Crystal  Space group  Functional  Mean Bader charge (Ti) [e]  Mean Bader charge (Cu) [e]  Mean Bader charge (Au) [e]  Mean Bader charge (Zn) [e]
Zn2AuCu2Ti2  #166  r2SCAN meta-GGA  1.20  -0.58  -1.21  -0.02